Calculated properties

compound & space group & functional & remark & formation energy per atom [eV per atom] \\
\hline
In2Ge4O11 & P-1 & r2SCAN+rVV10 & doubtful: it includes the strain energy of another functional's geometry & -1.67 \\